HSE06 run on monoclinic Cs1 O16 P5 V2 [Pc] finished: maximum absolute local magnetic moment on V (atomic-sphere integration) = 1.54 μB
r²SCAN+rVV10 run on KGaSe2 [C2/c] finished: modulus of rigidity = 13.3 GPa, modulus of elasticity = 34.7 GPa, Poisson ratio (ν) = 0.31, mass per unit volume = 3.96 g/cm3, bulk modulus = 30.1 GPa, A^U = 1.1
r2SCAN run on CaMg2In [Pmmn] finished: modulus of rigidity = 23.0 GPa, modulus of elasticity = 57.0 GPa, Poisson ratio (ν) = 0.24, mass per unit volume = 3.19 g/cm3, bulk modulus = 35.6 GPa, A^U = 1.3
r²SCAN+rVV10 run on Na4UZr3Te8 [R-3m] finished: theoretical electronic band gap = 0.0 eV
r2SCAN run on orthorhombic Al4 Cu1 Pt1 Sc2 [Amm2] finished: volume = 17 Å^3/atom
r²SCAN+rVV10 run on monoclinic C₃H₉NOSi [P2₁/c] finished: average Bader charge of N = -0.73 e, average Bader charge of H = -0.20 e, average Bader charge of Si = 2.91 e, average Bader charge of C = 0.21 e, average Bader charge of O = -1.04 e
r2SCAN run on tetragonal Ca2 In8 Ni1 [P4/mmm] finished: electric field gradient (EFG) V_zz at calcium nuclei = 0.37 ×10²¹ V/m², EFG asymmetry parameter η at the Ca site = 0.00, Ca quadrupolar coupling constant C_Q (absolute value) = 0.360 MHz, highest zero-field quadrupole resonance frequency of the Ca nuclei = 0.077 MHz, electric field gradient (EFG) V_zz at nickel nuclei = -1.09 ×10²¹ V/m², EFG asymmetry parameter η at the Ni site = 0.00
r²SCAN+U run on CaPu(BO3)2 [R-3] finished: enthalpy of formation = -3.1 eV atom⁻¹
r²SCAN shifted to the HSE06 gap run on orthorhombic Ba1 Bi1 Cl1 O6 Se2 [Cmc2₁] finished: photon energy at which the direct absorption coefficient reaches 1 μm⁻¹ = 5.14 eV, theoretical E_onset − E_g = 0.10 eV, photon energy at which the direct absorption coefficient reaches 10 μm⁻¹ = 5.46 eV, α_direct at λ = 589 nm = 0.00 per μm, η_max of an ideal 0.5 μm thick solar cell (direct transitions only) = 0.0 %
r2SCAN run on orthorhombic Ge3 Ru3 Sc2 Zr1 [Amm2] finished: magnetic moment per atom = 0.0 μ_B/atom
r2SCAN run on hexagonal Ge2 La3 Ni1 Sn3 [P-62m] finished: Ni quadrupolar coupling constant C_Q (absolute value) = 3.09 MHz, highest zero-field quadrupole resonance frequency of the Ni nuclei = 1.55 MHz, electric field gradient (EFG) V_zz at tin nuclei = -12.4 ×10²¹ V/m², EFG asymmetry parameter η at the Sn site = 0.79, electric field gradient (EFG) V_zz at germanium nuclei = -15.5 ×10²¹ V/m², EFG asymmetry parameter η at the Ge site = 0.00
r2SCAN run on rhombohedral ordered Mn₃Fe₃Ge₀.₅Si₁.₅ [R-3m] finished: Ge 4p PDOS per atom integrated over occupied states = 3.3, band center ε_4p − E_F of occupied Ge states = -4.66 eV, Si 3p PDOS per atom integrated over occupied states = 3.2, band center ε_3p − E_F of occupied Si states = -4.61 eV
r2SCAN run on BaAu3Ga4 [P4/mmm] finished: Ga quadrupolar coupling constant C_Q (absolute value) = 14.8 MHz, highest zero-field quadrupole resonance frequency of the Ga nuclei = 8.09 MHz
r²SCAN+rVV10 run on tetragonal Cl7 Cs3 P1 [P4/mbm] finished: theoretical electronic band gap = 0.5 eV
HSE06 run on monoclinic Eu1 Lu2 Te4 [P2/m] finished: theoretical electronic band gap = 0.8 eV
r2SCAN run on hexagonal Ca3 Eu1 Pt2 Si6 [P6/mmm] finished: enthalpy of formation = -0.9 eV atom⁻¹
r²SCAN+rVV10 run on monoclinic Cr1 S2 Se4 W2 [Pc] finished: theoretical band gap with SOC = 0.00 eV
r²SCAN+rVV10 run on triclinic C₉H₈O₄S [P-1] finished: distance to the convex hull = 179 meV atom⁻¹, cohesive energy = 5.06 eV atom⁻¹, mass per unit volume = 1.62 g/cm3
r2SCAN run on hexagonal B4 Ir3 Zr1 [P6₃/m] finished: mean Bader atomic volume of zirconium = 11.3 Å³, mean Bader atomic volume of iridium = 16.3 Å³, mean Bader atomic volume of boron = 6.9 Å³
r2SCAN run on rhombohedral Mg9 Si5 [R32] finished: K_0 = 61 GPa
r²SCAN+rVV10 run on RbCuPuTe2Se [P21/m] finished: band center ε_5f − E_F of occupied Pu states = -1.35 eV, Te 5s PDOS per atom integrated over occupied states = 1.7, band center ε_5s − E_F of occupied Te states = -10.71 eV, Te 5p PDOS per atom integrated over occupied states = 4.6, band center ε_5p − E_F of occupied Te states = -2.19 eV, Se 4p PDOS per atom integrated over occupied states = 4.5
r²SCAN+rVV10 run on monoclinic Bi3 Ir1 S6 [P2₁/m] finished: elastic constant C44 = 28.8 GPa, elastic constant C55 = 6.4 GPa, elastic constant C66 = 11.2 GPa, elastic constant C15 = -0.4 GPa, elastic constant C25 = -0.8 GPa, elastic constant C35 = -3.1 GPa
r2SCAN run on V2Ru5Ir [Cm] finished: partial DOS of V 3d states at E_F per eV and V atom = 0.89, partial DOS of Ru 4d states at E_F per eV and Ru atom = 0.76, partial DOS of Ir 5d states at E_F per eV and Ir atom = 0.32
r2SCAN run on monoclinic Pd1 Sb1 [P2₁/m] finished: theoretical electronic band gap = 0.0 eV [expt.: Pd1 Sb1 (B8_1, P63/mmc): band gap = 0 eV (a metal, no gap)]
r2SCAN run on tetragonal Mg1 Pt3 [I4/mmm] finished: reflectivity for light of wavelength 450 nm = 62 %, reflectivity for light of wavelength 550 nm = 66 %, reflectivity for light of wavelength 633 nm = 63 %, reflectivity for light of wavelength 650 nm = 63 %
r2SCAN run on tetragonal Nb1 Pt6 Sn1 [P4/mmm] finished: DOS at E_F with SOC = 0.64 per eV per atom
r2SCAN run on TiMoZn4 [F-43m] finished: K_0 = 152 GPa
r2SCAN run on monoclinic Ir1 O6 Y2 [P2₁/c] finished: hole band mass in a direction inclined at 3° to [001] = 2.3 m_e, effective mass of holes in the b direction = 4.5 m_e, effective hole mass along a direction tilted 3° from the normal to the b–c plane = 15 m_e
r2SCAN run on tetragonal O4 Sb1 Sn1 [I4₁md] finished: interband imaginary permittivity ε″ at 3 eV = 0.40, interband imaginary permittivity ε″ at 5 eV = 2.4
r2SCAN run on hexagonal As3 Sn3 Y10 [P-62m] finished: interband imaginary permittivity ε″ at 0.5 eV = 44, interband imaginary permittivity ε″ at 0.75 eV = 25, interband imaginary permittivity ε″ at 1 eV = 16, interband imaginary permittivity ε″ at 1.25 eV = 10, interband imaginary permittivity ε″ at 1.5 eV = 15, interband imaginary permittivity ε″ at 2 eV = 15
r²SCAN+U run on tetragonal Fe1 O8 Pa1 Si2 [I-4m2] finished: magnetic moment per atom = 0.0 μ_B/atom
r2SCAN run on Ti2CoNiIr2Al2 [P-4m2] finished: Ti 3d PDOS per atom integrated over occupied states = 2.9, band center ε_3d − E_F of occupied Ti states = -2.95 eV, Co 3d PDOS per atom integrated over occupied states = 7.8, band center ε_3d − E_F of occupied Co states = -2.45 eV, Ni 3d PDOS per atom integrated over occupied states = 8.9, band center ε_3d − E_F of occupied Ni states = -2.27 eV